First-principles data

[RPBE//rev-vdW-DF2] Si₂Cl₆ at Si-terminated MoSi₂(112) (tetragonal polymorph) precovered by 8.1 CO per nm², A = 1.24 nm² (remark: the same calculation in rev-vdW-DF2 missed its lab check on clean surfaces; the surface itself rearranges; the layer rearranges into a lower form than its reference; an adsorbed state may be short-lived; the layer has a lower arrangement that the search missed; may include a further rebuilding of the surface): chemisorption or physisorption energy (negative if bound) = 0.35 eV, ΔE_ads relative to the clean surface (positive = weaker adsorption) = -0.03 eV
[rev-vdW-DF2] dissociation of adsorbed H₂ into 2 H adatoms on Mo(321) at a Cp coverage of 2.4 nm⁻², A = 1.67 nm² (remark: the layer has a lower arrangement that the search missed): breaking H–H bond length in the transition state = 1.00 angstrom, imaginary frequency of the transition state (magnitude, rigid slab) = 388 cm^-1, net Bader charge of the adsorbate at the transition state = -0.32 e, zero-point energy contribution to the forward activation barrier = -0.06 eV
[rev-vdW-DF2] adsorbate-free Ru(0001), band of the skeletal bend at O bonded to Al, C and Ru (mixed with the rock of CH3 bonded to C; the higher in wavenumber of 2 such; one mode per cell) at the reacting site after the step AlMe2(OiPr) → AlMe(OiPr)* + Me*, simulation cell of 1.0 nm² (remark: such values missed their lab check in r2SCAN+rVV10; the product may have lower forms): harmonic frequency ω = 526 cm^-1
[HSE06 on r2SCAN geometries] amorphous In-Ga-Zn-O (In:Ga:Zn = 1:3:2), Zn atom (bonded to 4 O; to 3 O without the defect; 3.50 Å from the defect) at an O vacancy with one H 2.2 Å away (charge -1; as H on metal; the missing O was bonded to 3 Ga; the metals nearest to the vacant site are Ga at 1.6 Å, Ga at 1.6 Å, Ga at 2.5 Å, Ga at 3.2 Å and Ga at 3.3 Å) (remark: such values missed their lab check; a learned potential made the glass; metals trap two of the electrons, and in HSE06 such forms are almost never as stable as charge +1): QCC C_Q for Zn-67 = 28.6 MHz
[r2SCAN+rVV10] one Br atom on free-standing graphene with a divacancy whose 4 rim atoms are replaced by O, at the transition state for passing through (remark: bonds of the sheet break open; within the noise): harmonic frequency of the adsorbate's 3rd highest mode (substrate held fixed) = 26 cm^-1
[LAK on r2SCAN geometries] amorphous In-Ga mixed oxide with a molar In-to-Ga ratio of 2:1, O atom (bonded to 2 In and 1 Ga at 1.78 to 2.22 Å), quenched sample no. 7, free of defects (remark: such values missed their lab check; a learned potential made the glass): C_Q (e²qQ/h) of ¹⁷O = 5.20 MHz
[r2SCAN ΔSCF on r2SCAN+rVV10 geometries] amorphous InGaZnO₄ with 6.9 OH groups/nm², surface Ga atom (bonded to 3 O, and to N of the adsorbate; 1.5 Å below the adsorbate-free surface's top heavy atom) beside the adsorbed product of the step O-SnMe(NMe2)2* + H2O → O-SnMe(NMe2)(OH)* + HNMe2 (earlier: SnMe(NMe2)3 binds at O-H and loses NMe2 as HNMe2), surface coverage 0.86 nm⁻² (remark: its lab check passed, but had no case like this; one small patch, and a learned potential made the glass; the surface is metastable, as it has a lower form; its calibration, in a metal, may not carry over; the product may have lower forms): Ga 2p3/2 binding energy (referenced to the vacuum level of the adsorbate-free surface, calibrated to one measured line) = 1122.29 eV
[PBE0-D3(BJ)/SMD//B3LYP-D4] hydrolysis of the Si–O bond in the SiO₂ cluster model Si(OH)₃-OSi(OSiH₃)₃ by H2O in aqueous solution, extra explicit H2O: 3, medium: pure water, mechanism: associative (remark: this method missed its lab check; the change with temperature is unreliable): decadic logarithm of the Eyring–Polanyi rate per bond in s⁻¹ at 80 °C in neat water = -0.3, decadic logarithm of the Eyring–Polanyi rate per bond in s⁻¹ at 160 °C in neat water = 0.3
[DFT (PBEsol)] a single Ge adatom on 4H-SiC(0001), with one H on each top Si atom (remark: the same calculation in r2SCAN+rVV10 missed its lab check on barriers; the adatom is metastable, as it's lower once it enters or rearranges the surface; it may sink or react before it hops; it has partly or wholly broken a bond of the surface): lowest hopping diffusion barrier = 0.940 eV
[optB88-vdW] hexagonal tungsten diselenide (P6₃/mmc, #194), polytype 2H, shear plane (101̄0), shear direction [1̄21̄0], other σ_ij = 0: true (Cauchy) shear stress when sheared by 21% = 8.94 GPa, true (Cauchy) shear stress when sheared by 24.5% = 8.70 GPa
[TASK on r2SCAN geometries] anatase TiO₂ (I41/amd) with a 1.56% Zr fraction on the Ti sublattice (4.6×10²⁰ cm⁻³), regularly spaced neutral dopants, constrained to the pristine r2SCAN cell, no SO coupling (remark: not checked against measurements): cell volume times rms matrix element of the dopant potential between conduction states separated by 0.66 Å⁻¹ and lying 0.12 eV from the band edge = 35 eV Å³
[HSE06//r2SCAN+rVV10] initially bare GaAs(110), after adsorbing 8.9 H per nm², removal of one surface atom as GaH(g), 1.35 nm² cell (remark: not checked against measurements; an upper bound): minimum removal energy over the sites sampled, any ligands coming from the surface = 4.16 eV